Calculated properties

Compound, Case, Theory, Remark, Result
trimethylsilyl-passivated SiO2 (101) surface (α-cristobalite model) with 2.4 ≡Si-O-SiMe3 and 2.4 OH per nm², "etch step (*O)Si(CH3)3 + HF(g) + NH3(g) → (*O)SiF(CH3)2 + CH4(g) + NH3(g) (HF replacing CH3, with NH3 as the proton's relay), 1.63 nm² slab cell", r²SCAN+rVV10, -, length of the new Si-F bond in the product 1.60 Å
H-Si(111) surface with each top Si atom singly terminated, "etch step (*Si)3SiBr + HF(g) → (*Si)2SiBrF + *SiH (HF breaking the Si-Si back bond), A_cell = 1.15 nm²", r²SCAN+rVV10, other bonds change too, length of the new Si-F bond in the product 1.62 Å; length of the new Si-H bond in the product 1.51 Å
(0001) surface of β-Si3N4 terminated by OH (6.0 nm⁻²) and NH (6.0 nm⁻²), "etch step (*N)2(*NH)SiF + HF(g) → (*N)2SiF2···*NH2 (HF adding across the Si-N back bond (to *NH)), A_cell = 1.50 nm²", r²SCAN+rVV10, "the surface is metastable, as it has a lower form", length of the new Si-F bond in the product 1.69 Å; length of the new N-H bond in the product 1.03 Å
"Si0.5Ge0.5(100)-(2×1), with one F on each dimer atom", "etch step F(g) → F (on the site's own Si), with the surface's Ge-Si (the named bond) parted (the first reaction of F• near the Si-Ge back bond of (*Ge)2SiF2; once the site has reacted with 1 F2), four-coordinate silicon site, initial bond distances 1.58 and 1.59 Å to fluorine, 2.37 and 2.37 Å to germanium, 1.22 nm² cell", r²SCAN+rVV10, a structure isn't fully relaxed; its electronic state is in doubt; one random arrangement of the alloy, length of the new Si-F bond in the product 1.58 Å